Calculated properties

Q: What does DFT (r2SCAN) give for a Zn atom (bonded to 5 O; to 4 O without the defect; 3.60 Å from the defect) at interstitial H (charge -1; as H on metal; nearest metals Ga at 1.6 Å, Zn at 1.7 Å, Zn at 2.7 Å, Ga at 2.7 Å and Ga at 3.2 Å) in amorphous Ga-Zn oxide (Ga:Zn = 1:1) (remark: such values missed their lab check; a learned potential made the glass; usually not the lowest form at this charge; includes a lasting rearrangement of the glass)?
A: The ⁶⁷Zn quadrupolar coupling constant C_Q is 16.6 MHz and the electric field gradient asymmetry parameter is 0.30.